Within rev-vdW-DF2, the band of the skeletal bend at N bonded to two C and Hf (mixed with the skeletal bend at Hf bonded to N and four O; one mode per cell) at the reacting site before the step O-Hf(NEtMe)(OH)2* + H2O → O-Hf(OH)3* + HNEtMe (earlier: Hf(NEtMe)4 binds at O-H and loses NEtMe as HNEtMe, then H2O replaces the grafted group's NEtMe with OH, releasing HNEtMe (twice)) on SiO2(101) (α-cristobalite, 4.9 single silanols/nm²) (1.6 nm² cell) (remark: not checked against measurements) is found to have an infrared band strength per cell for out-of-plane polarisation of 20 km/mol.